Zn substituting for Ga in Ca4Ag2InGa [R-3m] (1 in 4) was studied in optPBE-vdW, where its density of states within about 0.4 eV of the Fermi level equals 0.662 states/eV per atom.
Within OFR2, Se replacing B (site 4 of 4) in W3CrB4 [P1, No. 1] (site fraction 1/16) is found to have a density of states within about 0.4 eV of the Fermi level of 0.452 states/eV per atom.
Neutral antisite Rh on the Zr sublattice in MgZrRhNi [F-43m, No. 216] (32-atom supercell) was studied in SCAN, where its density of states within about 0.4 eV of the Fermi level equals 0.640 states/eV per atom.
Within MS0, a neutral As vacancy in Mg4As3 [I-43d, No. 220] (56-atom supercell) is found to have a density of states within about 0.4 eV of the Fermi level of 0.367 states/eV per atom.
Within vdW-DF-C09, Pd replacing Cu in Cu2Al3 [P-3m1, No. 164] (site fraction 1/12) is found to have a density of states within about 0.4 eV of the Fermi level of 0.263 states/eV per atom.
Within HSE06, neutral antisite Ga on the In sublattice in BaIn4Ga3 [P4/mmm, No. 123] (32-atom supercell) is found to have a density of states within about 0.4 eV of the Fermi level of 0.284 states/eV per atom.
Sn replacing Te in PtTe2 [P-3m1, No. 164] (site fraction 1/18) was studied in HISS, where its density of states within about 0.4 eV of the Fermi level equals 0.191 states/eV per atom.
Within HSE06, a neutral Ni vacancy (5-fold site) in YNi3Si3 [I4/mmm, No. 139] (28-atom supercell) is found to have a density of states within about 0.4 eV of the Fermi level of 0.310 states/eV per atom.